r2SCANh run on Cd4O2SeS (I-4) finished: enthalpy of mixing ΔH_mix from the I-42d end members Cd2OS and Cd2OSe = 2.529 meV atom⁻¹